First-principles data

the reaction HCOOH* → HCO* + OH* on Mo(321) precovered with 2.4 (Cp) per nm², 1.67 nm² cell by rev-vdW-DF2 (remark: the layer has a lower arrangement that the search missed) => length of the breaking C-O bond in the transition state 1.87 Å, absolute value of the transition-state imaginary frequency, frozen slab 326 cm⁻¹, q_ads(TS), net Bader charge -1.21 e, zero-point energy correction to the forward activation energy -0.04 eV